First-principles data

RbZn2AlS4 (I-42m)
functional: GGA-PBEsol
εs: 10.3

Ni1 Si1 Y2 (Amm2, #38)
functional: HSE
volume per atom: 21.4 Å^3/atom

Sc2 Se1 Te2 (R-3m, #166), strained +0.75% in shear between [1-100] and [11-20]
functional: r2SCAN+rVV10
elastic strain energy: 0.163 meV per atom
σ_shear: 0.254 GPa

Ga1 I2 In1 Se2 (Cm, #8)
functional: HSE06+D3(BJ)
volume per atom: 31.2 Å^3/atom